Simulation summary

LDA gives a neutral In vacancy (V<sub>In</sub>) (next to 1 In and 3 Te) in monoclinic InGaSTe in #6 (supercell of 32 atoms) (remark: doubtful: the moment doesn't fit the electron count, so bands are partly filled on this k-mesh) a total spin moment per cell of 0.828 Bohr magnetons and a largest on-site spin moment of 0.225 Bohr magnetons.
LDA predicts that Si at the P position (Si<sub>P</sub>) in a sheet of germanium phosphide (on 1 of 18 sublattice sites) has a total spin moment per cell of 0.998 Bohr magnetons and a largest on-site spin moment of 0.484 Bohr magnetons.
r2SCAN+D4 gives Se at the Br position (Se<sub>Br</sub>) (site 2 of 2) in orthorhombic Fr<sub>5</sub>AuBr<sub>4</sub> in #69 (on 1 of 12 sublattice sites) a total spin moment per cell of 1 Bohr magnetons and a largest on-site spin moment of 0.869 Bohr magnetons.
r2SCAN+D3(BJ) predicts that a S dopant on a F site in Fr2NaRhF6 in #225 (1 in 18) (remark: doubtful) has a total spin moment per cell of 0.333 Bohr magnetons and a largest on-site spin moment of 0.169 Bohr magnetons.
r2SCAN+D4 predicts that As at the Te position (As<sub>Te</sub>) (site 1 of 4) in hexagonal InAl<sub>3</sub>Te<sub>4</sub> in #186 (on 1 of 24 sublattice sites) (remark: doubtful: the moment doesn't fit the electron count, so bands are partly filled on this k-mesh) has a total spin moment per cell of 0.556 Bohr magnetons and a largest on-site spin moment of 0.082 Bohr magnetons.
OFR2 gives Ta at the Zr position (Ta<sub>Zr</sub>) in Ruddlesden-Popper Ba<sub>2</sub>ZrO<sub>4</sub> (on 1 of 5 sublattice sites) (remark: doubtful) a total spin moment per cell of 0.107 Bohr magnetons and a largest on-site spin moment of 0.034 Bohr magnetons.
PBEsol gives Nb substituting for Bi in Bi2O2Se in I4/mmm (1 in 10) (remark: doubtful: the moment doesn't fit the electron count, so bands are partly filled on this k-mesh) a total spin moment per cell of 1.203 Bohr magnetons and a largest on-site spin moment of 0.483 Bohr magnetons.
rev-vdW-DF2 predicts that a neutral Cu interstitial in PbB2O3F2 in P31m (24-atom cell) has a total spin moment per cell of 0.999 Bohr magnetons and a largest on-site spin moment of 0.259 Bohr magnetons.
r2SCAN+rVV10 gives Tc at the Mn position (Tc<sub>Mn</sub>) in a sheet of Mn<sub>2</sub>NiO<sub>8</sub> (on 1 of 6 sublattice sites) a total spin moment per cell of 6 Bohr magnetons and a largest on-site spin moment of 1.517 Bohr magnetons.
HSE06 predicts that a neutral F vacancy (V<sub>F</sub>) in rhombohedral InCoF<sub>6</sub> in #148 (supercell of 32 atoms) has a total spin moment per cell of 15 Bohr magnetons and a largest on-site spin moment of 3.333 Bohr magnetons.
HSE12s predicts that Gd at the Ba position (Gd<sub>Ba</sub>) in tetragonal barium tungstate (x_Gd = 25%) has a total spin moment per cell of 6 Bohr magnetons and a largest on-site spin moment of 6.968 Bohr magnetons.
LDA gives Sc at the Li position (Sc<sub>Li</sub>) in ferroelectric lithium tantalate (on 1 of 8 sublattice sites) a total spin moment per cell of 0.002 Bohr magnetons and a largest on-site spin moment of 0.000 Bohr magnetons.
PBEsol+SOC predicts that a neutral Sn vacancy (V<sub>Sn</sub>) in tetragonal HfSnO<sub>4</sub> in #119 (supercell of 30 atoms) has a total spin moment per cell of 3.994 Bohr magnetons, a largest on-site spin moment of 0.572 Bohr magnetons and a largest orbital moment magnitude on any atom of 0.007 Bohr magnetons.
SCAN gives In substituting for Sn in Ca2SnO4 in Imma (1 in 4) (remark: doubtful: the moment doesn't fit the electron count, so bands are partly filled on this k-mesh) a total spin moment per cell of 0.862 Bohr magnetons and a largest on-site spin moment of 0.129 Bohr magnetons.
r2SCAN+rVV10 predicts that N at the S position (N<sub>S</sub>) (site 5 of 6) in trigonal Cd<sub>3</sub>HgZn<sub>2</sub>S<sub>6</sub> in #156 (on 1 of 18 sublattice sites) (remark: doubtful) has a total spin moment per cell of 0.353 Bohr magnetons and a largest on-site spin moment of 0.048 Bohr magnetons.
optB88-vdW predicts that a neutral Al vacancy (V<sub>Al</sub>) in orthorhombic SrAl<sub>2</sub>Te<sub>4</sub> in #66 (supercell of 28 atoms) (remark: doubtful) has a total spin moment per cell of 0.107 Bohr magnetons and a largest on-site spin moment of 0.030 Bohr magnetons.